Computed values

Compound  Case  Theory  Remark  Result
a-Al$_{2}$O$_{3}$ functionalized with OH at 7.2 groups/nm²  O atom (bonded to H and C; donating an H bond to O) of intact adsorbed hexafluoroacetylacetone (enol), coverage 0.90 per nm²  r²SCAN+rVV10  one small patch, and a learned potential made the glass; the surface is metastable, as it has a lower form  bond length O-H 1.06 Å; bond length O-C 1.27 Å; hydrogen-bond length from H to its acceptor (donated to O) 1.44 Å; height above the adsorbate-free surface's top heavy atom 0.6 Å
α-cristobalite SiO$_{2}$ (101) with silanol number α$_{OH}$ = 4.9 nm⁻² (single silanols)  O atom (in Cl4HMoO; bonded to H and Mo; donating an H bond to O) of the adsorbed product of the step O-H* + MoOCl4 → O-MoCl4(OH)*, coverage 0.61 per nm²  r²SCAN+rVV10  the product may have lower forms  bond length O-H 1.01 Å; bond length O-Mo 1.81 Å; hydrogen-bond length from H to its acceptor (donated to O) 1.61 Å; height above the adsorbate-free surface's top heavy atom 1.1 Å